DFT results

At the r²SCAN level, InPd4Mn (space group Cmcm) shows a density of 10.52 g/cm3, an energy above the convex hull of competing phases of 23 meV atom⁻¹, a cohesion energy of 4.17 eV/atom and a DOS at EF of 0.36 per eV per atom.

According to HSEsol, ZrBaO3 (space group I4/mcm) has a magnetic moment of 0.00 μ_B/atom.

At the HSE level, Zn(NH2)F (space group P212121) shows a formation enthalpy of -1.04 eV/atom.

According to r2SCAN+rVV10, CsNi10Sn2Te4 (space group P4/mmm) (remark: the magnetic order is undecided) has a largest site-resolved magnetic moment of 0.13 μB, a μ_0M_s of 0.03 T, a magnitude of the spin polarization at the Fermi level of 12 % and an energetic preference for ferromagnetism over the lowest-lying alternative ordering of 0.0 meV per magnetic atom.